{"formula": "Cs2AlH5", "sg": "P4/mmm, #123", "xc": "QSGW", "calculated energy gap [eV]": 5.4}